Computed values

Formula, Case, Method, Remark, "Lower estimate of log10 of the relative uptake rate, Co(0001) vs. SiO₂, at T = 150 °C", Upper limit of the log10 uptake-rate ratio Co(0001)/SiO₂ at 150 °C
clean Co(0001) compared with amorphous SiO₂ with an OH density of 4.1 nm⁻², "initial uptake of bis(acetylacetonato)dicarbonylruthenium with no inhibitor, precursor pressure of 10 Pa", transition-state theory on r2SCAN+rVV10 (no better than guessing on published processes), "this method missed its lab check on sticking probabilities; first steps on ideal surfaces, not a film's selectivity; one patch of a glass that a learned potential made; the limits are for a further step that takes 1 s or no time; the slab has a lower form; this approach missed its lab check on selectivity; uptake on Co(0001) may be too high; uptake on SiO2 is rough", 5.9, 11.0